DFT results

Compound; Space group; System; Theory; Result; experimental value
monoclinic CdIn2GeSbAs3; Cm, monoclinic; -; PBEsol; "crystal density 5.635 g/cc; average nearest-neighbor distance ⟨dNN⟩ 2.543 Å; lattice parameter along the a axis 8.668 Å; lattice parameter b 8.663 Å; cell parameter along the c axis 7.346 Å; β angle of the conventional unit cell 125.6 °"; -
Ti6AgAu; Pm-3; -; r²SCAN; "crystal density 7.415 g/cc; average nearest-neighbor distance ⟨dNN⟩ 2.613 Å; lattice parameter along the a axis 5.099 Å; average nearest-neighbor distance around Au (CN = 12) 2.847 Å; average nearest-neighbor distance around Ag (CN = 12) 2.854 Å"; -
Sr2GaO4; I4/mmm; -; r²SCAN; "crystal density 5.405 g/cc; average nearest-neighbor distance ⟨dNN⟩ 2.117 Å; lattice parameter along the a axis 3.888 Å; cell parameter along the c axis 12.56 Å; ⟨dNN⟩ (Ga site, 6-fold coordination) 1.967 Å"; -
zincblende cadmium(II) selenide; F-43m, cubic; (110) biaxial strain, ε = +2.4%; r²SCAN; "crystal density 5.365 g/cc; average nearest-neighbor distance ⟨dNN⟩ 2.674 Å; distance from selenium to the closest atom in its first coordination shell 2.674 Å; longest Se bond length in the first coordination shell 2.689 Å; εzz (z normal to the (110) plane) -2.296 %"; unstrained CdSe (zincblende, F-43m): density 5.74 g/cm³ (300 K)
rhombohedral In4Al3P4As3; R3m, rhombohedral; -; r²SCAN; "crystal density 4.307 g/cc; average nearest-neighbor distance ⟨dNN⟩ 2.461 Å; lattice parameter along the a axis 4.105 Å; cell parameter along the c axis 70.46 Å; ⟨dNN⟩ (As site, 4-fold coordination) 2.534 Å"; -
zincblende beryllium monoxide; -; (110) biaxial strain, ε = +2%; r²SCAN; "crystal density 2.928 g/cc; average nearest-neighbor distance ⟨dNN⟩ 1.652 Å; distance from oxygen to the closest atom in its first coordination shell 1.652 Å; longest O bond length in the first coordination shell 1.677 Å; εzz (z normal to the (110) plane) -0.704 %"; unstrained BeO (alpha, hexagonal, P63mc): density 3 g/cm³
tetragonal HfMnRu2; P4/mmm, tetragonal; -; r²SCAN; "crystal density 11.87 g/cc; average nearest-neighbor distance ⟨dNN⟩ 2.705 Å; lattice parameter along the a axis 4.376 Å; cell parameter along the c axis 3.182 Å; ⟨dNN⟩ (Hf site, 14-fold coordination) 2.885 Å"; -
orthorhombic Mo2NiRh; Cmmm, orthorhombic; -; r²SCAN; "crystal density 10.65 g/cc; average nearest-neighbor distance ⟨dNN⟩ 2.654 Å; lattice parameter along the a axis 5.308 Å; lattice parameter b 7.743 Å; cell parameter along the c axis 2.682 Å; ⟨dNN⟩ (Ni site, 12-fold coordination) 2.691 Å"; -
rhombohedral SnAs2Se4; R-3m, rhombohedral; -; r2SCAN+rVV10; "crystal density 5.778 g/cc; average nearest-neighbor distance ⟨dNN⟩ 2.735 Å; lattice parameter along the a axis 3.888 Å; cell parameter along the c axis 38.50 Å; ⟨dNN⟩ (As site, 6-fold coordination) 2.739 Å"; -
trigonal CdZn2Se2Te; P3m1, trigonal; -; HSE06; "crystal density 5.431 g/cc; average nearest-neighbor distance ⟨dNN⟩ 2.550 Å; lattice parameter along the a axis 4.217 Å; cell parameter along the c axis 10.50 Å; ⟨dNN⟩ (Cd site, 4-fold coordination) 2.720 Å"; -
tetragonal Ti2As; P4/nmm, tetragonal; -; r²SCAN; "crystal density 5.954 g/cc; average nearest-neighbor distance ⟨dNN⟩ 2.600 Å; lattice parameter along the a axis 3.645 Å; cell parameter along the c axis 7.162 Å; average first-shell bond length around the Ti site 2.632 Å"; -
Ti2Ge; I4/mcm; -; r²SCAN; "crystal density 5.772 g/cc; average nearest-neighbor distance ⟨dNN⟩ 2.614 Å; lattice parameter along the a axis 6.185 Å; cell parameter along the c axis 5.065 Å; average nearest-neighbor distance around Ti (CN = 15) 3.023 Å"; -
hexagonal WAu3; P6_3/mmc, hexagonal; -; r²SCAN; "crystal density 18.90 g/cc; average nearest-neighbor distance ⟨dNN⟩ 2.802 Å; lattice parameter along the a axis 5.895 Å; cell parameter along the c axis 4.525 Å; ⟨dNN⟩ (Au site, 12-fold coordination) 2.894 Å"; -
orthorhombic Ta5Fe; Cmmm, orthorhombic; -; r²SCAN; "crystal density 15.98 g/cc; average nearest-neighbor distance ⟨dNN⟩ 2.743 Å; lattice parameter along the a axis 4.526 Å; lattice parameter b 9.796 Å; cell parameter along the c axis 4.503 Å; average first-shell bond length around the Ta site 2.949 Å"; -
Sn4Pb; I4/m; -; r²SCAN; "crystal density 8.027 g/cc; average nearest-neighbor distance ⟨dNN⟩ 3.347 Å; lattice parameter along the a axis 7.699 Å; cell parameter along the c axis 4.761 Å; ⟨dNN⟩ (Sn site, 12-fold coordination) 3.413 Å"; -
SnSTe; P-3m1; -; r2SCAN+rVV10; "crystal density 5.586 g/cc; average nearest-neighbor distance ⟨dNN⟩ 2.769 Å; lattice parameter along the a axis 3.877 Å; cell parameter along the c axis 12.71 Å; ⟨dNN⟩ (Sn site, 6-fold coordination) 2.769 Å"; -